According to r2SCAN+rVV10, H2 on clean monoclinic ZrO2(-111) (adsorbed without dissociation, 0.75/nm²) has a min. d(H–Zr), adsorbate H to surface Zr of 2.53 Å and a maximum change in H–H bond length upon adsorption of 0.010 Å.